crystal & symmetry & functional & elastic stiffness constant C44 [GPa] & VRH Poisson's ratio & vL (polycrystal) [km s⁻¹] & isotropic aggregate VS [km s⁻¹] & ΘD (elastic) [K] \\
\hline
Ca2Cu3Ga & P63/mmc & PET-MAD-S 1.6 (machine-learned potential) & 23.95 & 0.309 & 4.314 & 2.269 & 289.6 \\
Ga4GeSb2Te & I-42m, #121 & MACE-MPA-0 (machine-learned potential) & 32.39 & 0.289 & 3.886 & 2.117 & 229.8 \\